Simulation summary

| formula | case | functional | remark | result |
|---|---|---|---|---|
| interstitial O in a stack of monoclinic HfO2(010) between TiN(001) electrodes | 2.1 Å from the electrode's outer plane at interface 1, 9.4×10¹³ per cm² | DFT-PBEsol | one site in one model; the defect moves or rebonds away from this site; includes another atom's leaving its site | electrons donated by the defect to the electrode (Bader) -0.80; QTAIM atomic charge of O -1.27 e |
| N_O point defect in a-Al$_2$O$_3$ sandwiched by Mo(110) contacts | 4.9 Å from the electrode's outer plane at interface 1, in the amorphous Al2O3, at a site bonded to 3 Al, 8.9×10¹³ per cm² | LAK | one site in one model; unstable Bader basins | electrons donated by the defect to the electrode (Bader) 0.06; QTAIM atomic charge of N -2.42 e |
| N_O in orthorhombic Hf$_{0.5}$Zr$_{0.5}$O$_2$ between TiN(111) electrodes with 5.6 extra O per nm² | 4.0 Å from the electrode's outer plane at interface 1, in the orthorhombic Hf0.5Zr0.5O2, at a site bonded to 2 Hf + 1 Zr, 6.3×10¹³ per cm² | hybrid DFT (HSE06) | one site in one model; run without spin | electrons donated by the defect to the electrode (Bader) -0.43; nearest-neighbour distance of the N atom (N–Hf) 2.01 angstrom; QTAIM atomic charge of N -1.72 e |